Calculations on orthorhombic Y2W3O12 (Pbcn) with an independent-particle absorption spectrum (r2SCAN, shifted to HSE06's gap) yield a computed absorption onset relative to the band gap of 0.10 eV, a birefringence value (Δn) at λ = 589 nm of 0.006 and a refractive index n (λ = 589 nm) of 1.72. With an independent-particle absorption spectrum (r2SCAN, shifted to HSE06's gap), we obtain for double perovskite Sr2YSbO6 a computed absorption onset relative to the band gap of 0.41 eV, a birefringence value (Δn) at λ = 589 nm of 0.010 and a refractive index n (λ = 589 nm) of 1.89.